Computed values

r2SCAN ΔSCF run on amorphous form of InGaZnO4, defect-free, quenched sample 5 (remark: such values missed their lab check; a learned potential made the glass) finished: Δ[EB(O 1s) − EB(In 3d)] (mean binding energies, relative to crystalline In2O3) = 0.11 eV, shift in the mean binding-energy separation (O 1s minus Ga 2p) with respect to crystalline β-Ga2O3 = -0.18 eV, Δ[EB(O 1s) − EB(Zn 2p)] (mean binding energies, relative to crystalline ZnO) = -0.32 eV